Computed values

Calculations on the initial uptake of RuO4 after the inhibitor trimethoxy(propyl)silane (100 Pa; a full layer wherever it stays) on pair of bare Ru(0001) and, as its reference, amorphous SiO2 with 4.1 OH/nm² (precursor pressure of 10 Pa) with transition-state theory on optB88-vdW//r2SCAN+rVV10 (no better than guessing on published processes) (remark: r2SCAN+rVV10 missed its lab check on sticking probabilities; first steps on ideal surfaces, not a film's selectivity; one patch of a glass that a learned potential made; the limits are for a further step that takes 1 s or no time; the slab has a lower form; this approach missed its lab check on selectivity; uptake on Ru(0001) may be too high) yield a lower bound on the uptake rate on Ru(0001) relative to that on SiO2 at 150 °C, as log10 of 10.1, a lower bound on the uptake rate on Ru(0001) relative to that on SiO2 at 250 °C, as log10 of 6.8, a lower bound on the uptake rate on Ru(0001) relative to that on SiO2 at 350 °C, as log10 of 6.1, an upper bound on log10 of the uptake-rate ratio, Ru(0001) to SiO2, at 150 °C of 22.2, an upper bound on log10 of the uptake-rate ratio, Ru(0001) to SiO2, at 250 °C of 7.8 and an upper bound on log10 of the uptake-rate ratio, Ru(0001) to SiO2, at 350 °C of 9.1.